At the r2SCAN level, LiIrS$_2$O$_8$ (space group #12) shows an atomic volume of 11.1 Å³/atom. According to r²SCAN+rVV10, at 0 K, by one route, Fe$_2$BiRbO$_5$ (space group #36) has a spontaneous polarisation of 34.8 μC cm⁻². According to r2SCAN, BaAg$_2$S$_2$ (space group #164) has a crystal density of 5.75 g/cc, an E$_{compound}$ − E$_{competing}$ phases of 19 meV/atom and an energy of cohesion of 3.79 eV per atom. According to r²SCAN+U, TlCoCl3 (space group P63/mmc) has a net magnetic moment μ of 0.00 μ_B/atom. According to HSE06, LaNaSe$_2$ (space group #166) has a calculated smallest direct gap of 3.46 eV. According to r²SCAN+D4, Hf$_3$Te$_2$ (space group #139) has a net magnetic moment μ of 0.00 μ_B/atom. At the r²SCAN+U level, CeCaCsF$_6$ (space group #216) shows an atomic volume of 21.2 Å³/atom. According to PBE, NbCrBa$_2$O$_6$ (space group #225) has a net magnetic moment μ of 0.00 μ_B/atom. According to HSE06, iron(III) oxide (Fe$_2$O$_3$) (space group #163) has a calculated smallest direct gap of 3.12 eV and a crystal density of 5.26 g/cc. Experiment gives Fe2O3 (R-3c) a density of 5.12 g/cm³ (given as specific gravity). Experiment gives Fe2O3 (corundum, R-3c) a smallest direct gap of 2.58 eV (photoelectrochemical spectral response). According to r2SCAN, Al$_2$NiGeO$_6$ (space group #146) has a crystal density of 5.20 g/cc, an E$_{compound}$ − E$_{competing}$ phases of 36 meV/atom and an energy of cohesion of 5.69 eV per atom. At the r2SCAN level, CsRuP$_2$O$_8$ (space group #164) shows a net magnetic moment μ of 0.00 μ_B/atom. According to r2SCAN, CoNi2Cu (space group P4/mmm) has a net magnetic moment μ of 0.78 μ_B/atom.